Crystal	Space group	Case	Method	Remark	Result
trigonal BaSi<sub>2</sub>	P-3m1	conduction-band electrons	r2SCAN + SOC	The undoped crystal's own electrons and holes change the coefficient by 10 μV/K or more up to 10²¹ per cm³ at 300 K, up to 10²¹ at 600 K and up to 10²¹ at 900 K, and the second set's often at heavier doping and lower temperature too. Those values hang on the overlap, and on giving electrons and holes the same relaxation time. r2SCAN can close a real gap. HSE06 gives these bands no gap	S (600 K, doping 1e+18 cm⁻³) -3 μV K⁻¹; S (600 K, doping 1e+19 cm⁻³) -3 μV K⁻¹; S (600 K, doping 1e+20 cm⁻³) -4 μV K⁻¹; S (600 K, doping 1e+21 cm⁻³) -8 μV K⁻¹
Ag2ScGaSe4	I-4	-	r2SCAN and r2SCAN+rVV10	-	ε<sub>∞</sub> 6.95; ε<sub>0</sub> − ε<sub>∞</sub> 2.89; refractive index 2.64; refractive index anisotropy (Δn) 0.011; normal-incidence reflectivity from ε<sub>∞</sub> 0.202; electronic polarizability volume 32.8 Å³ per formula unit
TlSbP<sub>2</sub>S<sub>6</sub>	P2<sub>1</sub>	-	r2SCAN and r2SCAN+rVV10	signs depend on the cell's orientation	electronic contribution to the Pockels coefficient r<sub>22</sub> -4.62 pm/V; electronic contribution to the Pockels coefficient r<sub>61</sub> -0.69 pm/V; electronic contribution to the Pockels coefficient r<sub>12</sub> -0.68 pm/V; electronic contribution to the Pockels coefficient r<sub>52</sub> 0.64 pm/V; electronic contribution to the Pockels coefficient r<sub>41</sub> 0.69 pm/V; electronic contribution to the Pockels coefficient r<sub>63</sub> 0.69 pm/V
CoSnF<sub>6</sub>	R-3	-	r2SCAN+U	-	average frequency weighted by the Co partial VDOS 219 cm-1; average frequency weighted by the Sn partial VDOS 222 cm-1; average frequency weighted by the F partial VDOS 306 cm-1